First-principles data

Sr₅Ca₂ in No. 12, La atom occupying a Ca lattice site, site fraction 1/8
functional: r²SCAN
ΔE_sub: 0.59 eV

Y2BiO2 in I4/mmm, N substituting for O, 1 in 10
functional: r2SCAN+D3(BJ)-ATM
ΔE_sub: 4.32 eV

Zr₂GaSb₃ in No. 115, Zn atom occupying a Ga lattice site, site fraction 1/4
functional: HSE06
ΔE_sub: 0.41 eV

Sc₄IrZn₃ in No. 123, W atom occupying a Sc lattice site, site fraction 1/16
functional: PBEsol
ΔE_sub: 2.20 eV

In2GaAs3 in Pm, Sn substituting for As (site 3 of 6), 1 in 12
functional: MACE-MPA-0 (machine-learned potential)
ΔE_sub: 0.95 eV

Ti2VO5 in C2/c, Sn substituting for Ti, 1 in 8
functional: r2SCAN+rVV10
remark: doubtful: it includes the strain energy of another functional's geometry
ΔE_sub: 4.92 eV

W in Pm-3n, Zr substituting for W (12-fold site), 1 in 32
functional: r2SCAN+SOC
remark: doubtful: it includes the strain energy of another functional's geometry
ΔE_sub: 1.35 eV

Y₂Ni₃TiGe₄ in No. 115, Mn atom occupying a Ni lattice site (8-fold site), site fraction 1/12
functional: vdW-DF2
remark: doubtful: it includes the strain energy of another functional's geometry
ΔE_sub: 0.61 eV

Ba₂Zn₄Ga₃Ge in No. 21, Hg atom occupying a Ga lattice site (5-fold site), site fraction 1/9
functional: r²SCAN
remark: doubtful
ΔE_sub: 0.06 eV

CdBi₂PbO₆ in No. 146, N atom occupying an O lattice site (site 1 of 2), site fraction 1/24
functional: HSE06
remark: doubtful: the cells may differ in a second way, such as a distortion that only some of them made, so their differences needn't come from the stated change
ΔE_sub: 4.43 eV

Rb₂TeO₂F₄ in No. 87, Cs atom occupying a Rb lattice site, site fraction 1/8
functional: r2SCAN+D3(BJ)-ATM
ΔE_sub: -0.01 eV

MgPbSSe in No. 187, Te atom occupying a S lattice site (next to 6 Mg), site fraction 1/8
functional: PET-OMat-S (machine-learned potential)
ΔE_sub: 0.93 eV

NbRhCoGa in F-43m, Sn substituting for Ga, 1 in 8
functional: r²SCAN
ΔE_sub: 0.82 eV

IrPd₃Ge₂Si₂ in No. 6, Cu atom occupying a Ge lattice site (site 1 of 2), site fraction 1/8
functional: r²SCAN
ΔE_sub: 0.86 eV

CdZn3Te4 in P-4m2, Cl substituting for Te (next to 2 Cd and 2 Zn), 1 in 16
functional: r²SCAN
ΔE_sub: 0.67 eV

KN2O2SF5 in P21/m, Se substituting for S, 1 in 4
functional: r2SCAN+D3(BJ)
ΔE_sub: 0.79 eV

CaTi₂O₄ in No. 63, Cd atom occupying a Ti lattice site, site fraction 1/12
functional: LDA
remark: doubtful: it includes the strain energy of another functional's geometry
ΔE_sub: 4.90 eV

AgCd2InSe4 in I-42m, Hg substituting for Ag, 1 in 4
functional: PET-MAD-S 1.6 (machine-learned potential)
ΔE_sub: 0.27 eV

CdP2 in Pna21, Mg substituting for Cd, 1 in 8
functional: MACE-MPA-0 (machine-learned potential)
ΔE_sub: -0.65 eV

TlPbBr3 in Cmcm, Se substituting for Br (2-fold site), 1 in 18
functional: MACE-MPA-0 (machine-learned potential)
ΔE_sub: 1.49 eV

half-Heusler UNiSn, Cu atom occupying a Ni lattice site, site fraction 1/8
functional: PET-OMat-S (machine-learned potential)
ΔE_sub: 0.86 eV

chalcopyrite zinc germanium phosphide, Mg atom occupying a Zn lattice site, site fraction 1/8
functional: optB88-vdW
remark: doubtful: it includes the strain energy of another functional's geometry
ΔE_sub: -0.38 eV

tetragonal barium titanate in No. 99, Sc atom occupying a Ba lattice site, site fraction 1/8
functional: PBEsol
ΔE_sub: 0.64 eV

c-silicon, substitutional Ru atom, site fraction 1/54
functional: PBEsol
remark: doubtful
ΔE_sub: 1.19 eV